USn3 in #123 by PBEsol+SOC -> net spin moment 0.00 μB per atom